Within r2SCAN, the layered LiCoO2(0001) surface (R-3m) (non-spin-polarized) is found to have an ionization potential of 2.4 eV.

the BN(010) surface (Fmm2) was studied in r²SCAN+D4, where its ionization potential equals 5.9 eV.

the Na2BaCe2As4(0001) surface (R-3m) was studied in r²SCAN+rVV10, where its ionization potential equals 2.6 eV.

The (10-12) surface of HgAs2O6 (P-31m) was studied in r²SCAN+rVV10, where its ionization potential equals 7.6 eV.

the LiLa2VO6(0001) surface (R-3) was studied in r2SCAN, where its ionization potential equals 4.8 eV.

the PtSiS(100) surface (P213) was studied in r2SCAN, where its ionization potential equals 5.7 eV.

the AuAcO2(01-12) surface (R-3m) was studied in r²SCAN+rVV10, where its ionization potential equals 4.4 eV.

Within r2SCAN, the LiPN2(010) surface (Pna21) is found to have an ionization potential of 6.3 eV.

the NaAlTi2O6(0001) surface (P-3) was studied in r2SCAN, where its ionization potential equals 4.4 eV.

Within r²SCAN+rVV10, the MgTaO2N(001) surface (P21/m) is found to have an ionization potential of 7.0 eV.

the K2BeO2(10-1) surface (P21/c) was studied in r²SCAN+rVV10, where its ionization potential equals 3.2 eV.

Within r²SCAN+rVV10, the (100) surface of CuHgIO6 (C2/m) is found to have an ionization potential of 7.8 eV.

Within r²SCAN+rVV10, the (0001) surface of Ba3Al2Si2H4 (R-3m) is found to have an ionization potential of 3.7 eV.

the TiNF(0001) surface (R-3m) was studied in r²SCAN+D4, where its ionization potential equals 9.3 eV.

Within r²SCAN+rVV10, the Ba2SbH(0001) surface (R-3m) is found to have an ionization potential of 2.7 eV.

Within r²SCAN+rVV10, the Ba2AuO2I(001) surface (C2/m) is found to have an ionization potential of 4.9 eV.

The (11-20) surface of LiMgF3 (R3c) was studied in r2SCAN, where its ionization potential equals 8.8 eV.

Within r2SCAN, the Sr2PdO3(001) surface (Immm) is found to have an ionization potential of 3.0 eV.

the ScBe3AlC3(11-20) surface (R3m) was studied in r2SCAN, where its ionization potential equals 4.2 eV.

the TiSi2N4(0001) surface (P63/mmc) was studied in r²SCAN+rVV10, where its ionization potential equals 7.2 eV.

the CaHgO2(01-12) surface (R-3m) was studied in r²SCAN+rVV10, where its ionization potential equals 5.4 eV.

the LaPaO4(101) surface (P4/mmm) was studied in r²SCAN+rVV10, where its ionization potential equals 6.2 eV.

Within r2SCAN, the LaScO3(121) surface (Imma) is found to have an ionization potential of 6.0 eV.

Within r²SCAN+D4, the YGeCl5(001) surface (C2/m) is found to have an ionization potential of 6.5 eV.